Calculated properties

r²SCAN on HSE06 geometries run on monoclinic HfO2 [P21/c], N on O's site next to interstitial Cu, charge -1, spin 1/2, on the O site with 4 Hf at a mean 2.20 Å, about C1 symmetry, nucleus: Hf with 7 O at 2.09 to 2.24 Å and 1 Cu at 2.72 Å, 2.72 Å from the atom with the most spin (remark: this charge is never the stable one) finished: Voronoi atomic spin population ρ = 0.096 electrons
HSE06 on r²SCAN geometries run on amorphous indium gallium zinc oxide with an atomic ratio of In:Ga:Zn = 3:1:1, In atom (bonded to 5 O; 2.97 Å from the defect) at interstitial H (charge -1; as H on metal; nearest metals Zn at 1.6 Å, In at 1.9 Å, In at 3.0 Å, In at 3.4 Å and In at 3.5 Å) (remark: such values missed their lab check, which had only other elements; a learned potential made the glass; usually not the lowest form at this charge) finished: ¹¹⁵In quadrupole coupling C_Q (eQV_zz/h) = -208 MHz
binary-encounter-Bethe (BEB) theory on G0W0 levels//ωB97X-D3(BJ) run on gaseous AlMe2(iPr-amd), name: (N,N'-diisopropylacetamidinato)dimethylaluminium (remark: not checked against measurements) finished: E(σ_max) for electron-impact ionization = 72 eV
DFT-HSE06 run on a Ga vacancy near the interface of SiO2 on the polar faces of Al0.25Ga0.75N, 3.9 Å into the Al0.25Ga0.75N from interface 2, the N face, (000-1), of Al0.25Ga0.75N against SiO2, at a site bonded to 4 N (remark: one site in one model; not converged with the cell's size; an unsure charge correction; this method missed its lab check) finished: (-1/-2) charge transition level above the VBM of Al0.25Ga0.75N = 1.67 eV, EC − Et (-1/-2, Al0.25Ga0.75N) = 2.05 eV, (-1/-2) charge transition level above the a-SiO2 VBM = 2.60 eV, thermodynamic transition level (-1/-2), energy below the conduction band minimum of amorphous SiO2 = 4.87 eV, (-2/-3) charge transition level above the VBM of Al0.25Ga0.75N = 2.21 eV, EC − Et (-2/-3, Al0.25Ga0.75N) = 1.51 eV
DFT (LDA) run on polar orthorhombic (Pca21) HfO2 with Sr on 6.25% of the cation sites and compensating vacancies on 3.12% of the O sites, (001) film at -2% biaxial strain, one quasi-random Hf30Sr2O62 cell, uniform polarization reversal with the polar and spacer layers swapping roles (remark: not checked against measurements) finished: energy barrier for polarization reversal = 76.5 meV per formula unit, energy of the polarization-reversed state with respect to the starting state, for a fixed dopant arrangement = 68.9 meV per formula unit, ferroelectric polarization Ps along c, half of the total reversal 2P_s = 53.8 μC/cm²
rev-vdW-DF2 run on the reaction (CH3)3CNH2* → CH3C(CH2)(CH3)NH2* + H* on Mo(110) precovered with 2.3 acac per nm², 1.75 nm² cell, acac: acetylacetonate (remark: this method missed its lab check on clean surfaces' barriers; the layer has a lower arrangement that the search missed) finished: Ea from the adsorbed reactant = 0.74 eV
PBE0-D3(BJ)/SMD//B3LYP-D4 run on aqueous-phase reaction [SiH2(OH)(BH3)]⁻ + S(O)2(OH)(OOH) → [SiH2(OH)(OBH3)]⁻ + H2SO4, 1 mol dm⁻³ in pure water, undissociated forms, no explicit solvent (remark: checked against only a few measurements) finished: Gibbs free energy change for the reaction at 25 °C = -479.6 kJ mol⁻¹
DD-PBE0 on HSE06 geometries run on zinc blende indium phosphide [F-43m], O–vacancy complex (O_P–v_In), charge -1, spin 1/2, about Cs symmetry, nucleus: P with 3 In at 2.55 Å, with the most spin (remark: the isotropic part lacks core polarization) finished: ³¹P Fermi contact hyperfine constant = 227 MHz, b(³¹P) (A∥ = a + 2b) = 220 MHz
r²SCAN+rVV10 run on m-phase HfO2 (P21/c), La dopant at 6.25% of cation sites, O vacancies at 1.56% (charge-compensating) and 1.56% (uncompensated) of O sites, cell and ions relaxed to zero stress, single Hf30La2O62 SQS cell (remark: not checked against measurements) finished: relative energy (polar Pca2_1 phase = 0) = -17.8 meV per formula unit
RPBE//r²SCAN+rVV10 run on Nb(110) slab, initially bare, with I surface coverage of 9.8 atoms per square nanometre, reaction I(g) → I(surface), 0.92 nm² supercell (remark: r2SCAN+rVV10 missed its lab check; a rebuilt layer, which a real surface needn't reach) finished: average reaction energy from zero to this coverage = -2.36 eV
RPBE on r²SCAN geometries run on hexagonal Ti2AlC [P6_3/mmc], Sc diffusion by exchange with a vacancy, Al-site substitutional–vacancy pair, vacancy also on the Al site (remark: not checked against measurements; a structure wasn't relaxed in its final electronic state; activation energies built on it missed their lab check) finished: barrier to migration parallel to the (001) plane = 0.96 eV, energy of the highest solute–vacancy exchange transition state above the lowest-energy solute–vacancy pair = 0.74 eV
r²SCAN on r²SCAN+rVV10 geometries run on amorphous ZnSnO3, one H2 molecule, at one cell's bottleneck, centred 1.38 Å from the nearest atom of the undisturbed glass, closest contact H to Zn 1.87 Å (remark: not checked against measurements; a learned potential made the glass; bonds of the glass change; for the intact gas, which may also react with the glass; the gas reacts beyond the saddle; the energy may include a settling of the glass) finished: bottleneck energy of the easiest permeation path through the glass, relative to the permeant in vacuum = 1.74 eV, overall diffusion barrier along the optimal minimum-energy path (MEP) through the glass, referenced to the lowest-energy site = 1.35 eV
DFT-PBEsol run on antipolar orthorhombic (Pbca) Hf0.5Zr0.5O2 with La on 6.25% of the cation sites, compensating vacancies on 1.56% of the O sites and uncompensated vacancies on 3.12% of the O sites, stress-free, one quasi-random Hf15Zr15La2O61 cell (remark: not checked against measurements) finished: relative energy (polar Pca2_1 phase = 0) = -7.0 meV per formula unit
r²SCAN+rVV10 run on Si0.5Ge0.5(100) surface with every dimer capped by OH at Si and H at Ge, on alternating sides of the row, reaction O-H* + SiH3(NiPr2) → O-SiH3* + HNiPr2 (first ligand exchange), 1.22 nm² supercell (remark: one random arrangement of the alloy) finished: ZPE contribution to the surface reaction barrier Ea, referenced to the adsorbed reactant = 0.02 eV, ΔE_ZPE of the TS with respect to the separated reactants = 0.04 eV, ΔZPE_ads before reaction = 0.02 eV, zero-point vibrational energy (ZPVE) correction to the reaction energy between separated reactants and separated products = 0.04 eV
r²SCAN+rVV10 run on uncovered (111) face of platinum, Co atom (in C5H5Co; bonded to 5 C, and to 3 Pt of the surface) of the adsorbed product of the step Co(C5H5)(CO)* → Co(C5H5)* + CO* (earlier: CoCp(CO)2 dissociates at its bond to CO), adsorbed at a surface density of 0.94 × 10¹⁴ per cm² (remark: the program warned about the relaxation's electronic state; the product may have lower forms) finished: shortest Co-C bond distance = 2.04 Å, largest bonded Co–C distance = 2.05 Å, distance from Co to the nearest surface Pt atom = 2.42 Å, longest Co–Pt bond length to the surface = 2.54 Å, vertical position with respect to the top non-H surface atom prior to adsorption = 1.9 Å
r²SCAN ΔSCF on r²SCAN+rVV10 geometries run on α-cristobalite SiO2 (101) with silanol number αOH = 4.9 nm⁻² (single silanols), C atom (in C4H10AlO3; bonded to 2 H, C and Al) of the adsorbed product of the step O-AlEt2* + O3 → O-AlEt(OOOEt)* (earlier: AlEt3 monomer binds at O-H and loses Et as C2H6), adsorbed at a surface density of 0.61 × 10¹⁴ per cm² (remark: not checked against measurements; the product may have lower forms) finished: ΔBE(C 1s) vs. C bonded to 2 H, C and Al in AlEt3(g) = -0.42 eV, initial-state contribution to the C 1s core-level shift relative to C bonded to 2 H, C and Al in gaseous AlEt3 = 0.00 eV, final-state effect on the C 1s core-level binding-energy shift relative to C bonded to 2 H, C and Al in gas-phase Al(C2H5)3 = -0.42 eV
DFT-r2SCAN run on orthorhombic TiSi2 (titanium disilicide) [Cmcm], Ca-for-Si substitution, lowest of the nonequivalent sites, elemental-reference or zero-vacancy-energy bounds for the rich limits, equilibrium with other compounds disregarded (remark: not checked against measurements) finished: heat of solution of bulk calcium at the Ti-rich limit = 1.98 eV, heat of solution of bulk calcium at the Si-rich limit = 2.68 eV
PBEsol on r²SCAN+rVV10 geometries run on shorted FeCAP made of (001)-oriented Pca21 ZrO2 and (111)-oriented, titanium-terminated TiN electrodes, 8 cation planes thick, rock-salt TiN strained to fit the film, abrupt single-domain model, polarization counted from cubic fluorite, with 1/2 O removed and 1/2 N added for each outermost cation at its top interface (remark: not checked against measurements; a band edge is near the Fermi level in r2SCAN+rVV10, so carriers may spill into the film; electrons in the film probably pin an interface's barrier) finished: shift in the average of the top and bottom electron barriers on switching the polarization from down to up = -0.07 eV
PBEsol on rescaled r²SCAN geometries run on hexagonal NbSi2 (niobium disilicide) [P6_222], mode I cleavage on (0001), C40 structure, cleaved between layers 2.19 Å apart, both surfaces terminated by Nb and Si (remark: not checked against measurements; may be of another magnetic state) finished: relaxed cleavage energy (sum over both faces, 1×1 cell) = 5.03 J/m2, unrelaxed work of separation (both surfaces combined) = 5.15 J/m2, rigid-block cohesive strength estimated at the separation of maximum traction in r2SCAN = 38.0 GPa
r²SCAN+rVV10//rev-vdW-DF2 run on MoF6* → MoF5* + F* on Si-terminated tetragonal MoSi2(112) with 14.5 F/nm² preadsorbed, supercell area of 1.24 nm² (remark: the same calculation in rev-vdW-DF2 missed its lab check on clean surfaces' barriers; the layer has a lower arrangement that the search missed; the surface itself rearranges; counts from the reactant's rearranged layer; the top may be too high, as its layer is in a higher form than the reactant's; may include a further rebuilding of the surface; any barrier to entering the layer is left out; no saddle was found on the path; the top lies below the separated reactants or products) finished: E_max of the proposed path vs. gas-phase reactant = -1.15 eV
r²SCAN with HSE06 band edges run on zinc blende boron nitride, Ir-for-B substitution (remark: such peaks were too low in GaN) finished: photoluminescence peak energy for radiative recombination of a valence-band hole with the defect in charge state 0 = 2.52 eV
LAK on r²SCAN geometries run on In2O3 with an amorphous structure, In atom (neighbours O at 2.07, 2.12, 2.16, 2.27, 2.27 and 2.30 Å; nearest metal In at 3.09 Å; 2.69 Å from the defect) at interstitial H (charge +1; as a hydroxyl; nearest metals In at 2.4 Å, In at 2.4 Å, In at 2.5 Å, In at 2.7 Å and In at 3.5 Å) (remark: such values missed their lab check, which had only other elements; a learned potential made the glass; the structure isn't a minimum in HSE06; the sign means little, as η is near 1) finished: ¹¹⁵In quadrupole coupling C_Q (eQV_zz/h) = 255 MHz, asymmetry ηQ of the quadrupole coupling tensor = 0.99
DFT-r2SCAN run on 4H-silicon carbide [P6_3mc], F–Ge complex (F_C–Ge_Si), 4H structure, charge state -1, at the carbon site coordinated by 4 Si at 1.88 to 1.90 Å and the silicon site coordinated by 4 C at 1.88 to 1.89 Å (remark: such values missed their lab check) finished: initial-state C 1s core-level shift (CLS, binding-energy scale) from pristine bulk for one atom in the shell 3.5 Å from the defect center, higher in value of the shell's 2 site classes = 0.09 eV, C 1s XPS binding energy shift from the pristine host (initial-state approximation, one atom 3.6 Å away from the defect center) = -0.34 eV, C 1s XPS binding energy shift from the pristine host (initial-state approximation, one atom 5.5 Å away from the defect center) = -0.44 eV, C 1s XPS binding energy shift from the pristine host (initial-state approximation, one atom 5.6 Å away from the defect center) = -0.45 eV
RPBE on r²SCAN geometries run on cubic RuSi (ruthenium monosilicide) [Pm-3m], Mn-for-Si substitution, element-rich limits at μi = μi(pure element) or where a vacancy formation energy reaches zero, other compounds neglected (remark: not checked against measurements; may not be converged with the cell's size) finished: heat of solution of bulk manganese at the Ru-rich limit = -0.07 eV, heat of solution of bulk manganese at the Si-rich limit = 0.40 eV